Computed values

| Formula | Case | Functional | Remark | Result |
|---|---|---|---|---|
| non-crystalline In-Ga oxide of metal composition In:Ga = 2:1 | In atom (with a share of the trapped electrons; neighbours O at 2.17, 2.20, 2.23 and 2.44 Å; nearest metal In at 2.83 Å; 1.68 Å from the defect) at an O vacancy (charge 0; the missing O was bonded to 2 In and 1 Ga; nearest metals In at 1.7 Å, In at 1.9 Å, Ga at 2.0 Å, In at 3.6 Å and In at 3.8 Å) | LAK ΔSCF on r²SCAN geometries | not checked against measurements; a learned potential made the glass | In 3d core-level binding energy shift relative to the In average in the defect-free film -0.36 eV |
| HfO2:La (Pca2₁, 6.25% cation-site substitution, 1.56% of O sites vacant for charge balance) | (111) film at +1% biaxial strain, one quasi-random Hf30La2O63 cell, uniform polarization reversal with oxygen crossing the cation planes, through Pbcm | DFT-PBEsol | the same calculation in r2SCAN+rVV10 missed its lab check; real films switch at far lower fields | intrinsic coercive field from max. dE/dP along the path, forward switching 19.0 MV/cm; theoretical intrinsic coercivity from the steepest slope of the polarization-reversal path, backward 18.0 MV/cm |
| non-crystalline In-Zn oxide of metal composition In:Zn = 1:2 | O atom (bonded to 1 In and 3 Zn; 2.45 Å from the defect) at an O vacancy holding two H (charge +2; as one H on metal and a hydroxyl; the missing O was bonded to 1 In and 3 Zn; nearest metals Zn at 1.7 Å, In at 1.9 Å, Zn at 2.2 Å, Zn at 2.7 Å and In at 3.3 Å) | DFT-r2SCAN | such values missed their lab check; a learned potential made the glass | ¹⁷O quadrupole coupling constant (C_Q) -2.98 MHz; quadrupole asymmetry parameter η 0.54 |
| Si at the fcc Cu Σ7(111) twist grain boundary | one solute atom per 1.16 nm² | DFT-r2SCAN | only its sign was checked against measurements | change in ideal work of separation per segregant atom, Rice-Wang thermodynamic model, segregant at its most favourable site on either fracture surface (negative if embrittling) -0.35 eV; change in work of separation per area, solute in the most favourable surface site on either side of the fracture -0.05 J/m^2 |
| wurtzite gallium nitride | aluminum-for-gallium substitution adjacent to a beryllium interstitial, charge +2, Cs symmetry, local vibrational mode: the 9th highest of 10 found about its light atoms, in a phonon gap | DFT-r2SCAN | its lab check passed, but had no case like this; further local modes may be missing | harmonic wavenumber ν̃ 359 cm^-1 |
| amorphous InGaZnO4 | reaction Ga-O + HBr → Ga-Br + H-O of one molecule with one Ga-O bond, at one 1.87 Å bond picked for a low transition state, with the attacked Ga bonded to 5 O, and the leaving O to 2 Ga and 1 Zn at angles of 115° and 123° to the bond | rev-vdW-DF2 on r²SCAN+rVV10 geometries | the same calculation in r2SCAN+rVV10 missed its lab check on reaction energies; a learned potential made the glass; other bonds change too; the search is unsure in glasses with a metal; the molecule falls apart with no barrier; the attacked bond doesn't fully break; includes a lasting rearrangement of the glass | energy of reaction from the separated gas molecule and glass, negative when energetically favored 0.00 eV |
| reaction O2* → 2 O* on Ru(10-15) precovered with 0.6 cymene per nm² | 1.69 nm² cell, cymene: p-cymene | r²SCAN+rVV10//rev-vdW-DF2 | the same calculation in rev-vdW-DF2 missed its lab check on clean surfaces' barriers; the search may have missed a lower arrangement of the layer | reverse Ea relative to isolated adsorbed products 3.88 eV |
| β-silicon nitride | technetium-for-silicon substitution, net spin 0 μB at charge -3 and 1 μB at charge -4, in a metastable form at charge -4 | HISS | one charge is never the lowest (negative U); an unsure charge correction; such values missed their lab check | spectral width of the emission at T = 0 K (h⁺ capture, initial q = -4) 0.52 eV |